Simulation summary

IrIn2 (Fddd), -0.75% uniaxial strain along [100] | r²SCAN | electronic DOS in a window of about ±0.4 eV centered on the Fermi energy 0.495 states/eV per atom | energy relative to the unstrained structure 0.503 meV atom⁻¹ | uniaxial stress (tension positive) -0.960 GPa
Mo16AgAu (C2/m), -0.8% uniaxial strain along [100] | HSE12 | electronic DOS in a window of about ±0.4 eV centered on the Fermi energy 0.594 states/eV per atom
AgC₂Se₂O₆F₆ (P-1) | rev-vdW-DF2 | electronic DOS in a window of about ±0.4 eV centered on the Fermi energy 0.162 states/eV per atom
Hf₂NiCu₃AlGa (P3m1) | OFR2 | electronic DOS in a window of about ±0.4 eV centered on the Fermi energy 0.425 states/eV per atom
CrZrN₂ (C2/m), parallel (FM) spin order | GGA-PBEsol | electronic DOS in a window of about ±0.4 eV centered on the Fermi energy 0.323 states/eV per atom | spin polarisation of the electronic states near the Fermi level -27.47 % | max. atomic spin moment m_s 2.204 μ_B
WCo₂Pt (I-4m2), spin-polarized, FM | OFR2 | electronic DOS in a window of about ±0.4 eV centered on the Fermi energy 0.848 states/eV per atom | spin polarisation of the electronic states near the Fermi level -31.83 % | max. atomic spin moment m_s 1.205 μ_B
MnCrB₄ (P6/mmm) | HSE | electronic DOS in a window of about ±0.4 eV centered on the Fermi energy 0.217 states/eV per atom | spin polarisation of the electronic states near the Fermi level 36.08 % | max. atomic spin moment m_s 3.481 μ_B
Th3P4-type La₃Te₄, +2% [110] uniaxial strain | LDA (remark: doubtful: the result may owe much to the strain of another method's geometry) | electronic DOS in a window of about ±0.4 eV centered on the Fermi energy 0.829 states/eV per atom